At the r2SCAN with HSE06 band edges level, a ZrGa/zinc oxide (000$\bar{1}$) stack (remark: this method failed its lab check) shows an n-type barrier height of -0.37 eV and a p-type barrier height of 2.87 eV.
At the r2SCAN+rVV10 with HSE06 band edges level, P63/mmc CrSb(10-10) on P-4m2 Si3Ge(210) [diamond structure (310)] (remark: this method failed a lab check: a barrier's change between two metals on one substrate) shows an n-type barrier height of 0.50 eV and a p-type barrier height of 0.33 eV.
At the r2SCAN+rVV10 with HSE06 band edges level, Fd-3m LaPt2(110) on Fd-3m MgSc2S4(110) (remark: this method failed a lab check: a barrier's change between two metals on one substrate) shows an n-type barrier height of 0.47 eV and a p-type barrier height of 2.14 eV.
At the HSE06 level, F as an interstitial at the interface of C49-TiSi2(010) on Si(001) (1.69×10¹⁴ per cm²) (remark: another sort of site lies lower; the contact is strongly strained; this method puts another site lower; a lone dopant may differ; an idealized interface; the same calculation in r2SCAN failed its lab check) shows an interstitial energy in the silicon interior with respect to the main interface site of 1.72 eV, a ΔE (interface interstitial minus main interface site) of -0.22 eV, a ΔE (Si-substitutional, 1st atomic layer of C49-TiSi$_{2}$, vs. main interface site) of -0.33 eV and a relative energy of the interstitial in the interior of C49-TiSi$_{2}$, with the main interface site as zero of 3.82 eV.
According to r2SCAN+rVV10 with HSE06 band edges, a tetragonal copper dialuminide (211) contact to B3 aluminum antimonide (110) (remark: this method failed a lab check: a barrier's change between two metals on one substrate) has an n-type barrier height of 0.90 eV and a p-type barrier height of 0.65 eV.
According to r2SCAN+rVV10, orthorhombic platinum monogermanide (011)/3C-Ag (100) has a work of separation per unit area of 1.83 J/m2, a shortest interatomic distance across the interface of 2.47 Å and a work function of the film minus that of the substrate of 0.52 eV.
According to r2SCAN+rVV10, P-62m Pd2Ge(10-10) on P-3m1 SrMg2N2(10-11) (remark: this method failed a lab check: work of separation) has a work of separation per unit area of 1.47 J/m2.
According to r2SCAN+rVV10, cubic yttrium antimonide (100)/tetragonal CsAgO (110) (remark: this method failed a lab check: work of separation) has a work of separation per unit area of 0.54 J/m2.
At the r2SCAN+rVV10 with HSE06 band edges level, cubic titanium cobalt antimonide (110) on top of tetragonal BST50 (100) [perovskite (110)] shows a valence-band edge of the film above that of the substrate of 2.98 eV and a conduction-band edge of the film above that of the substrate of 1.08 eV.
According to r²SCAN, Bi in place of Si at the interface of NiSi(212) on Si(001) (1.69×10¹⁴ per cm²) (remark: a lone dopant may differ; an idealized interface; this method failed its lab check) has an electron SBH of 0.39 eV and a Schottky barrier height for holes of 0.39 eV.
According to r2SCAN+rVV10 with HSE06 band edges, a cubic ruthenium aluminide (110) contact to cubic magnesium aluminate (110) (remark: this method failed a lab check: a barrier's change between two metals on one substrate) has an n-type barrier height of 3.33 eV and a p-type barrier height of 3.94 eV.
At the r²SCAN level, a ZrIr$_{2}$/indium arsenide (100) stack shows an areal energy density of the interface of 0.81 J/m2.
At the r2SCAN+rVV10 level, orthorhombic bismuth indate (110)/cubic strontium oxide (100) shows a work of separation per unit area of 0.75 J/m2, a shortest interatomic distance across the interface of 2.19 Å and an interface dipole Δ of 1.07 eV.
According to r²SCAN, a tantalum monoboride/germanium (100) stack has an areal energy density of the interface of 1.93 J/m2.
At the r²SCAN level, a ScRh/O-terminated diamond (100) stack shows an areal energy density of the interface of -5.69 J/m2.
At the dielectric-dependent PBE0 level, amorphous Ge0.9Zr0.1O2 on monolayer WSe2 (remark: a learned potential made the glass; this method failed its lab check) shows a computed band-gap energy of the gate insulator of 6.525 eV.
At the HSE06 level, tetragonal InGaAs$_{2}$ (001) [zincblende (100)] on top of cubic copper(I) bromide (100), lattice match 2 (remark: not checked against measurements) shows a valence-band edge of the film above that of the substrate of 0.01 eV and a conduction-band edge of the film above that of the substrate of -1.59 eV.
At the r2SCAN+rVV10 level, Mn5Si3-type pentatitanium trisilicide (10$\bar{1}$0)/orthorhombic cadmium diphosphide (100) (remark: this method failed a lab check: work of separation) shows a work of separation per unit area of 1.97 J/m2.
At the r2SCAN+rVV10 with HSE06 band edges level, In(101) on LiYF4(101) (scheelite structure) shows an n-type barrier height of 3.59 eV.
According to HSE06, O as an interstitial at the interface of CoSi2(110) on Si(110) (1.59×10¹⁴ per cm²) (remark: this method puts another site lower; an idealized interface; the same calculation in r2SCAN failed its lab check) has an electron Schottky barrier height shift, doped minus undoped of -0.01 eV.
According to a dielectric-dependent hybrid+SOC, the β-AlGaO$_{3}$/β-AlIn$_{x}$Ga$_{1-x}$O$_{3}$ (x = 0.25) heterojunction, (001) orientation, at the in-plane lattice constant of β-AlGaO$_{3}$ (remark: this method failed a lab check: barrier for holes) has a valence-band edge of the first layer above that of the second layer of -0.016 eV.
According to r2SCAN+rVV10, P4132 Ta3Al2C(110) on P21/c HfO2(10-1) (remark: this method failed a lab check: work of separation) has a work of separation per unit area of 2.15 J/m2.
According to r2SCAN+rVV10 with HSE06 band edges, monoclinic magnesium tungstate (010) on top of orthorhombic SrCaSi (100) has a valence-band edge of the film above that of the substrate of -4.36 eV and a conduction-band edge of the film above that of the substrate of -0.39 eV.
According to r2SCAN+rVV10 with HSE06 band edges, a tetragonal Y$_{2}$BiO$_{2}$ (001) contact to monoclinic lanthanum disilicate (011) (remark: this method failed a lab check: a barrier's change between two metals on one substrate) has an n-type barrier height of 5.63 eV and a p-type barrier height of 1.32 eV.
At the r2SCAN+rVV10 level, tetragonal tin (110)/β-TeO$_{3}$ (0001) shows a shortest interatomic distance across the interface of 2.00 Å and an interface dipole Δ of -0.66 eV.
According to r2SCAN+rVV10 with HSE06 band edges, silica (001) [P4$_{1}$2$_{1}$2] on top of chalcopyrite magnesium germanium phosphide (100) has a valence-band edge of the film above that of the substrate of -3.14 eV and a conduction-band edge of the film above that of the substrate of 2.33 eV.
According to r²SCAN, crystalline zirconium/a-HfO$_{2}$ (remark: a learned potential made the glass) has a vacuum WF of the gate electrode with the dielectric removed of 3.756 eV and a work of adhesion W$_{ad}$ for rigid separation of 4.240 J/m2.
At the r2SCAN+rVV10 with HSE06 band edges level, P-31c Ti3O(0001) on P-3m1 SnSe2(0001) (remark: this method failed a lab check: a barrier's change between two metals on one substrate) shows an n-type barrier height of 0.35 eV and a p-type barrier height of 0.92 eV.
According to r2SCAN with HSE06 band edges, a ZrCo$_{2}$/silicon (111) stack (remark: this method failed its lab check) has an n-type barrier height of 0.33 eV and a p-type barrier height of 0.79 eV.
According to r2SCAN+rVV10, tetragonal CoPt (100)/rhombohedral KYS$_{2}$ (10$\bar{1}$1) (remark: this method failed a lab check: work of separation) has a work of separation per unit area of 1.32 J/m2.
At the r²SCAN level, TiNi on diamond(111) shows an areal energy density of the interface of 2.63 J/m2.
According to HSE06, sulfur replacing silicon at the interface between TiSi(010) and Si(110) (1.59 x 10^14 cm^-2) (remark: the contact is strongly strained; an idealized interface; the same calculation in r2SCAN failed its lab check) has an interface segregation energy E$_{seg}$ with respect to bulk Si of -2.62 eV, an energy of segregation to the interface from within TiSi of -1.15 eV and a solute partitioning energy from silicon into TiSi of -1.47 eV.